Computed values

When NaTlS2 in I4/mcm is calculated with r2SCAN meta-GGA, the calculated density is 5.20 g/cm³, the formation energy with respect to competing phases is 44 meV/atom and the atomization energy per atom is 2.92 eV/atom.
When V2W3GeC4 in P-6m2 (spin polarization neglected) is calculated with r2SCAN meta-GGA, the calculated density is 11.81 g/cm³, the atomization energy per atom is 7.01 eV/atom and the density of states at the Fermi level is 0.47 per eV per atom.